First-principles data

According to rev-vdW-DF2, substitutional Br (Si site, 2.6 Å deep) in Si-terminated RhSi(011) (MnP prototype) (lattice constants ordered b < a < c) has a height of the bromine atom over the uppermost atoms of the pristine surface of -2.42 angstrom, a Δr(Br) relative to the lattice site of 0.14 angstrom, a nearest-neighbor Br–Rh distance of 2.52 angstrom, a nearest-neighbor Br–Si distance of 2.87 angstrom, an AIM atomic charge q_Br of -0.14 e and a max. host atom displacement of 0.52 angstrom.
According to rev-vdW-DF2, substitutional Br at a lattice site 4.0 Å below the stepped Mo(321) surface has a height of the bromine atom over the uppermost atoms of the pristine surface of -3.97 angstrom, a Δr(Br) relative to the lattice site of 0.09 angstrom, a nearest-neighbor Br–Mo distance of 2.67 angstrom, an AIM atomic charge q_Br of -0.62 e and a max. host atom displacement of 0.09 angstrom.
At the rev-vdW-DF2 level, Br in place of one Ni atom 3.8 Å below the Ni-terminated δ-Ni2Si(100) surface (axes b < a < c, Br relaxes off the site) shows a height of the bromine atom over the uppermost atoms of the pristine surface of -2.10 angstrom, a Δr(Br) relative to the lattice site of 1.69 angstrom, a nearest-neighbor Br–Ni distance of 2.30 angstrom, a nearest-neighbor Br–Si distance of 2.68 angstrom, an AIM atomic charge q_Br of -0.39 e and a max. host atom displacement of 1.16 angstrom.
At the rev-vdW-DF2 level, Br in place of one Al atom 4.7 Å below the Al(111) surface shows a height of the bromine atom over the uppermost atoms of the pristine surface of -4.51 angstrom, a Δr(Br) relative to the lattice site of 0.19 angstrom, a nearest-neighbor Br–Al distance of 2.93 angstrom, an AIM atomic charge q_Br of -0.94 e and a max. host atom displacement of 0.26 angstrom.
According to rev-vdW-DF2, Br in place of one Si atom in the top plane of the Si-terminated tetragonal WSi2(112) surface (Br relaxes off the site) has a height of the bromine atom over the uppermost atoms of the pristine surface of 1.15 angstrom, a Δr(Br) relative to the lattice site of 1.61 angstrom, a nearest-neighbor Br–W distance of 2.58 angstrom, an AIM atomic charge q_Br of -0.49 e and a max. host atom displacement of 0.32 angstrom.
At the rev-vdW-DF2 level, Br_Si in NiSi₂(111) (Si-terminated, top-plane site) (off-site relaxation of Br) (remark: metastable, as the impurity lies lower away from the site) shows a height of the bromine atom over the uppermost atoms of the pristine surface of 1.04 angstrom, a Δr(Br) relative to the lattice site of 1.16 angstrom, a nearest-neighbor Br–Ni distance of 2.59 angstrom, a nearest-neighbor Br–Si distance of 3.08 angstrom, an AIM atomic charge q_Br of -0.40 e and a max. host atom displacement of 0.14 angstrom.
At the rev-vdW-DF2 level, Al/Sc-terminated Al₃Sc(111) with one Sc atom 0.2 Å below the surface replaced by Br (off-site relaxation of Br) shows a height of the bromine atom over the uppermost atoms of the pristine surface of 1.61 angstrom, a Δr(Br) relative to the lattice site of 2.37 angstrom, a nearest-neighbor Br–Al distance of 2.56 angstrom, an AIM atomic charge q_Br of -0.82 e and a max. host atom displacement of 0.22 angstrom.